Simulation summary

orthorhombic YSI (Pmmn) was studied in DFT-LDA (remark: doubtful: it includes the strain energy of another functional's geometry), where its formation energy per atom equals -2.05 eV per atom.

Within DFT-LDA, the neutral Ni vacancy in tetragonal CaNiSi₃ (I4mm) (25-site supercell) is found to have an electronic DOS in a window of about ±0.4 eV centered on the Fermi energy of 0.309 states/eV per atom.

hexagonal LaPdGa (P-62m) was studied in DFT (PBEsol), where its electronic DOS in a window of about ±0.4 eV centered on the Fermi energy equals 0.610 states/eV per atom.

Within HSE06 hybrid DFT, ThSi2-type USi₂ is found to have an electronic DOS in a window of about ±0.2 eV centered on the Fermi energy of 0.660 states/eV per atom.

triclinic Cd₄ZnSe₂S₃ (P1) was studied in Stillinger-Weber (force field), where its polycrystalline transverse sound velocity equals 2.670 km s⁻¹ and its θD from elastic constants equals 302.4 K.

A (110) film of TiAuZn2 (about 9 Å thick, with Ag for the outermost Zn) was studied in HSEsol, where its electronic DOS in a window of about ±0.2 eV centered on the Fermi energy equals 0.306 states/eV per atom, its degree of spin polarisation around EF equals -24.45 % and its maximum site-projected spin moment equals 1.080 Bohr magnetons.

tetragonal CeCuOTe (P4/nmm) was studied in DFT (PBEsol), where its electronic DOS in a window of about ±0.2 eV centered on the Fermi energy equals 1.621 states/eV per atom, its degree of spin polarisation around EF equals 98.55 % and its maximum site-projected spin moment equals 0.826 Bohr magnetons.

Within DFT (PBEsol), a neutral Hf vacancy in HfCuAl5 (P4/mmm) (28-atom cell) is found to have an electronic DOS in a window of about ±0.4 eV centered on the Fermi energy of 0.389 states/eV per atom.